Compound  Symmetry  Case  Theory  Remark  Result
SrPuO4  R-3m  Ta substituting for Pu, 25% Ta  r²SCAN  -  total magnetic moment per cell 5 Bohr magnetons; maximum site-projected spin moment 1.948 Bohr magnetons
ScGeTaO6  P4_2nm, no. 102  Pb_Sc, 1 in 4  TM  doubtful  total magnetic moment per cell 0.498 Bohr magnetons; maximum site-projected spin moment 0.154 Bohr magnetons
BaYBSe4  P21/m  Cl substituting for Se (site 1 of 3), 1 in 16  r2SCAN+D3(BJ)-ATM  -  total magnetic moment per cell 1 Bohr magnetons; maximum site-projected spin moment 0.265 Bohr magnetons
Y3In3Ga2N8  Pm, no. 6  V_In^0 (site 3 of 3), 32-atom cell  GGA-PBEsol  doubtful  total magnetic moment per cell 1 Bohr magnetons; maximum site-projected spin moment 0.588 Bohr magnetons
Co4NiSi5  P4/m, no. 83  Si_Co^0, 30-atom cell  GGA-PBEsol  doubtful  total magnetic moment per cell 0.000 Bohr magnetons
Cu2HgSiS4  Pmn2_1, no. 31  Fe_Hg, 1 in 4  r2SCAN+rVV10  -  total magnetic moment per cell 4 Bohr magnetons; maximum site-projected spin moment 3.326 Bohr magnetons
TiSn4S5Se5  -  Bi_S (site 1 of 5) in a sheet, 1 in 10  r²SCAN  doubtful  total magnetic moment per cell 0.333 Bohr magnetons; maximum site-projected spin moment 0.246 Bohr magnetons
K2TaNbO6  Cm, no. 8  Hf_Ta, 1 in 4  GGA-PBEsol  doubtful  total magnetic moment per cell 0.292 Bohr magnetons; maximum site-projected spin moment 0.020 Bohr magnetons